Calculated properties

When MoNaK2F6 (Fm-3m) is calculated with GW (G0W0@r²SCAN), the calculated lowest direct bandgap is 6.38 eV, the calculated E_g^SOC is 6.15 eV, the separation of the spin-resolved valence band edges E_v↑ and E_v↓ is 4.98 eV, the magnitude of the conduction-band-edge exchange splitting is 0.14 eV, the Z(VBM) is 0.83 and the Z factor at the conduction band edge is 0.89. We ran HSE06 on AgLaTe2 (P21/c) and found that its calculated lowest direct bandgap is 1.27 eV, its calculated E_g^SOC is 1.04 eV and its calculated direct band gap with SOC is 1.04 eV. When PuSc2Cl6 (C2/m) is calculated with HSE06, the calculated lowest direct bandgap is 0.65 eV. We ran r²SCAN+rVV10 on La5C2I9 (P-1) and found that its calculated lowest direct bandgap is 1.55 eV and its calculated E_g^SOC is 1.54 eV. When Bi3Ag25O18 (P-3) is calculated with HSE06, the calculated lowest direct bandgap is 1.17 eV, the calculated E_g^SOC is 1.09 eV and the calculated direct band gap with SOC is 1.16 eV. When HgTl2Cl2 (Cmcm) is calculated with r²SCAN+rVV10, the calculated lowest direct bandgap is 1.48 eV and the calculated E_g^SOC is 1.04 eV. We ran HSE06 on YbNdSe3 (Cmcm) (remark: 4f levels left out) and found that its calculated lowest direct bandgap is 1.16 eV. When PtBaO3 (P63cm) is calculated with HSE06, the calculated lowest direct bandgap is 3.76 eV, the calculated E_g^SOC is 3.54 eV and the calculated direct band gap with SOC is 3.60 eV. When Sr3SeF3 (R-3) is calculated with r2SCAN, the calculated lowest direct bandgap is 1.19 eV. We ran r²SCAN+U on VLiSi2O6 (P21/c) and found that its calculated lowest direct bandgap is 1.82 eV. We ran HSE06 on Bi3Ba5F (I4/mcm) and found that its calculated lowest direct bandgap is 1.04 eV, its calculated E_g^SOC is 0.50 eV and its calculated direct band gap with SOC is 0.55 eV. We ran r²SCAN+rVV10 on C7H13Cl3HgN2 (Cc) and found that its calculated lowest direct bandgap is 3.61 eV and its calculated E_g^SOC is 3.59 eV. When monoclinic W2YKO8 is calculated with HSE06, the calculated lowest direct bandgap is 5.19 eV, the calculated E_g^SOC is 5.15 eV and the calculated direct band gap with SOC is 5.17 eV. When it is measured, the band gap is 4.3 eV (single crystal). We ran HSE06 on C18H14F4I2N4 (C2/m) and found that its calculated lowest direct bandgap is 3.78 eV, its calculated E_g^SOC is 3.55 eV and its calculated direct band gap with SOC is 3.68 eV. When C10H22N2O4Zn (C2/c) is calculated with HSE06, the calculated lowest direct bandgap is 6.74 eV and the calculated E_g^SOC is 6.71 eV. When C12H8N2O4Zn (Fdd2) is calculated with r²SCAN+rVV10, the calculated lowest direct bandgap is 3.37 eV. When CrCaKO4 (P21/m) is calculated with r²SCAN+U, the calculated lowest direct bandgap is 0.51 eV. We ran r²SCAN+rVV10 on C26H30O10 (P-1) and found that its calculated lowest direct bandgap is 2.40 eV. When Mg4CN4 (Pnma) is calculated with GW (G0W0@r²SCAN), the calculated lowest direct bandgap is 3.86 eV, the Z(VBM) is 0.77 and the Z factor at the conduction band edge is 0.82. When InSbS3 (Pnma) is calculated with GW (G0W0@r²SCAN), the calculated lowest direct bandgap is 2.46 eV, the Z(VBM) is 0.76, the Z factor at the conduction band edge is 0.79, the calculated E_g^SOC is 2.25 eV and the calculated direct band gap with SOC is 2.43 eV. When Hf3Ba2Se8 (C2/m) is calculated with HSE06, the calculated lowest direct bandgap is 2.07 eV, the calculated E_g^SOC is 1.94 eV and the calculated direct band gap with SOC is 1.96 eV. We ran HSE06 on BaCsAs3 (C2/m) and found that its calculated lowest direct bandgap is 1.16 eV and its calculated E_g^SOC is 1.07 eV. When AgYCaSe3 (P21/m) is calculated with HSE06, the calculated lowest direct bandgap is 1.62 eV and the calculated E_g^SOC is 1.57 eV. We ran HSE06 on CuKSbCl6 (P1) and found that its calculated lowest direct bandgap is 2.42 eV and its calculated E_g^SOC is 2.39 eV. We ran HSE06 on BaSbP2O8 (P-3) and found that its calculated lowest direct bandgap is 1.42 eV and its calculated E_g^SOC is 1.22 eV. When ZnYPS (R-3m) is calculated with HSE06, the calculated lowest direct bandgap is 1.94 eV and the calculated E_g^SOC is 1.75 eV. We ran HSE06 on Zn2Cu3Ca4As5 (P63/mmc) and found that its calculated lowest direct bandgap is 0.60 eV, its calculated E_g^SOC is 0.54 eV and its calculated direct band gap with SOC is 0.54 eV. When Ni2CoP2O8 (P21) is calculated with HSE06, the calculated lowest direct bandgap is 4.80 eV. We ran HSE06 on C9H9Br3N2O3 (P-1) and found that its calculated lowest direct bandgap is 4.36 eV and its calculated E_g^SOC is 4.27 eV. We ran HSE06 on Zr2MgK2Se6 (C2/m) and found that its calculated lowest direct bandgap is 2.40 eV, its calculated E_g^SOC is 1.70 eV and its calculated direct band gap with SOC is 2.25 eV. When CaBa3P2Br2 (Cm) is calculated with HSE06, the calculated lowest direct bandgap is 2.00 eV and the calculated E_g^SOC is 1.95 eV. We ran HSE06 on Rb5SbO4Br2 (Amm2) and found that its calculated lowest direct bandgap is 3.96 eV, its calculated E_g^SOC is 3.83 eV and its calculated direct band gap with SOC is 3.89 eV.